DFT results

formula & theory & remark & result \\
\hline
hexagonal AlN(10$\bar{1}$0) covered by tetragonal CoSn$_2$(101), lattice match 3 & r2SCAN+rVV10 & this method failed a lab check: work of separation & interfacial work of separation 1.43 J m⁻² \\
hexagonal MoSe$_2$(0001) covered by hexagonal GaN(0001)B, lattice match 2 & r2SCAN+rVV10 & - & interfacial work of separation 0.606 J m⁻²; minimum interfacial distance 2.46 Å; interface dipole 0.225 eV \\
trigonal HfS$_2$(0001) covered by trigonal NiTe$_2$(0001) & r2SCAN+rVV10 & this method failed a lab check: work of separation & interfacial work of separation 0.306 J m⁻² \\
double-layer Ta$_2$Pd$_3$Te$_5$ & r2SCAN+rVV10 & this method failed a lab check: work of separation & work of adhesion 0.353 J m⁻² \\
cubic LiBr(110) covered by rhombohedral Ga$_2$O$_3$(01$\bar{1}$2) & r2SCAN+rVV10 & - & interfacial work of separation 0.737 J m⁻²; minimum interfacial distance 1.85 Å; interface dipole -0.0185 eV \\
Pnma IrSi(101) on Fm-3m Ag(111), fit 2 & r2SCAN+rVV10 & - & interfacial work of separation 2.35 J m⁻²; minimum interfacial distance 2.44 Å; contact potential difference V$_{CPD}$ 0.605 eV \\
P43212 ZnP2(001) on Fm-3m Rb2SnCl6(100) & r2SCAN+rVV10 & - & interfacial work of separation 0.218 J m⁻²; minimum interfacial distance 2.64 Å; interface dipole 1.28 eV \\
orthorhombic Ca$_2$SiO$_4$(100) covered by cubic CaSe(100) & r2SCAN+rVV10 & - & interfacial work of separation 0.674 J m⁻²; minimum interfacial distance 2.30 Å; interface dipole 1.95 eV \\
tetragonal Ba$_4$Sb$_2$O(001) covered by tetragonal WO$_3$(001) & r2SCAN+rVV10 & - & interfacial work of separation 0.985 J m⁻²; minimum interfacial distance 2.70 Å; interface dipole 2.54 eV \\
cubic La$_2$O$_3$(110) covered by cubic BaS(100) & r2SCAN+rVV10 & - & interfacial work of separation 0.624 J m⁻²; minimum interfacial distance 2.62 Å; interface dipole 0.783 eV \\
trigonal Si$_3$N$_4$(10$\bar{1}$0) covered by orthorhombic BaZnF$_4$(110) & r2SCAN+rVV10 & - & interfacial work of separation 2.39 J m⁻²; minimum interfacial distance 1.64 Å; interface dipole -1.55 eV \\
rhombohedral SnSb$_2$Te$_4$(0001) covered by monoclinic XeF$_4$(11$\bar{1}$) & r2SCAN+rVV10 & - & interfacial work of separation 0.205 J m⁻²; minimum interfacial distance 3.09 Å; interface dipole 0.388 eV \\
I41/amd Sn(110) on Pm-3m Ni3Ge(110) & r2SCAN+rVV10 & - & interfacial work of separation 3.27 J m⁻²; minimum interfacial distance 2.50 Å; contact potential difference V$_{CPD}$ 0.122 eV \\
cubic Cu(100) covered by cubic HfMo$_2$(100) & r2SCAN+rVV10 & - & interfacial work of separation 3.56 J m⁻²; minimum interfacial distance 2.45 Å; contact potential difference V$_{CPD}$ -0.838 eV \\
cubic Co(111) covered by hexagonal WC(11$\bar{2}$0) & r2SCAN+rVV10 & - & interfacial work of separation 4.51 J m⁻²; minimum interfacial distance 1.94 Å; contact potential difference V$_{CPD}$ -0.462 eV \\
trigonal SrMg$_2$N$_2$(0001) covered by trigonal SnS$_2$(0001) & r2SCAN+rVV10 & - & interfacial work of separation 0.757 J m⁻²; minimum interfacial distance 2.62 Å; interface dipole 1.68 eV \\
tetragonal CuInTe$_2$(001) covered by tetragonal FePt(001) & r2SCAN+rVV10 & this method failed a lab check: work of separation & interfacial work of separation 2.42 J m⁻² \\
tetragonal Ga$_2$AsP(001) [zincblende (100)] covered by tetragonal ScVO$_4$(101) & r2SCAN+rVV10 & - & interfacial work of separation 0.913 J m⁻²; minimum interfacial distance 1.94 Å; interface dipole -1.11 eV \\
cubic ZnS(111)A covered by trigonal La$_2$O$_3$(0001) & r2SCAN+rVV10 & - & interfacial work of separation 0.945 J m⁻²; minimum interfacial distance 1.99 Å; interface dipole -1.51 eV \\
cubic GaSb(110) covered by orthorhombic Ir$_2$Si(010) & r2SCAN+rVV10 & this method failed a lab check: work of separation & interfacial work of separation 2.22 J m⁻² \\
cubic GaAs(110) covered by tetragonal AgGaS$_2$(101) & r2SCAN+rVV10 & - & interfacial work of separation 0.658 J m⁻²; minimum interfacial distance 2.28 Å; interface dipole 0.494 eV \\
tetragonal CdSnAs$_2$(110) covered by cubic Pt(111) & r2SCAN+rVV10 & this method failed a lab check: work of separation & interfacial work of separation 2.58 J m⁻² \\
rhombohedral SrZrN$_2$(10$\bar{1}$4) covered by rhombohedral BaSiF$_6$(10$\bar{1}$0) & r2SCAN+rVV10 & - & interfacial work of separation 0.418 J m⁻²; minimum interfacial distance 2.56 Å; interface dipole 0.0705 eV \\
trigonal La$_2$O$_2$S(0001) covered by cubic ScNi$_2$(100) & r2SCAN+rVV10 & this method failed a lab check: work of separation & interfacial work of separation 1.69 J m⁻² \\
tetragonal TaAs(101) covered by tetragonal Zr$_2$Ni(211), lattice match 4 & r2SCAN+rVV10 & - & interfacial work of separation 3.75 J m⁻²; minimum interfacial distance 2.23 Å; contact potential difference V$_{CPD}$ -0.683 eV \\
cubic Lu$_2$O$_3$(110) covered by cubic Pd(100), lattice match 2 & r2SCAN+rVV10 & this method failed a lab check: work of separation & interfacial work of separation 1.53 J m⁻² \\
Cmcm CrB(021) on C2/m AlNbO4(001) & r2SCAN+rVV10 & this method failed a lab check: work of separation & interfacial work of separation 2.16 J m⁻² \\
tetragonal CuGaSe$_2$(101) covered by rhombohedral LiRhO$_2$(10$\bar{1}$4) & r2SCAN+rVV10 & - & interfacial work of separation 0.820 J m⁻²; minimum interfacial distance 1.93 Å; interface dipole -0.750 eV \\
I41/amd Mo2N(001) on P3121 IrGe4(10-11) & r2SCAN+rVV10 & - & interfacial work of separation 2.91 J m⁻²; minimum interfacial distance 2.55 Å; contact potential difference V$_{CPD}$ -1.18 eV \\
cubic ZrB$_{12}$(110) covered by tetragonal Sn(101) & r2SCAN+rVV10 & - & interfacial work of separation 1.90 J m⁻²; minimum interfacial distance 2.30 Å; contact potential difference V$_{CPD}$ -0.488 eV \\
rhombohedral PdCoO$_2$(01$\bar{1}$2) covered by orthorhombic Ti$_3$B$_4$(001) & r2SCAN+rVV10 & - & interfacial work of separation 3.29 J m⁻²; minimum interfacial distance 1.89 Å; contact potential difference V$_{CPD}$ -1.26 eV \\
tetragonal HfO$_2$(101) covered by cubic Cs$_2$TeCl$_6$(111) & r2SCAN+rVV10 & - & interfacial work of separation 0.408 J m⁻²; minimum interfacial distance 2.96 Å; interface dipole -1.02 eV \\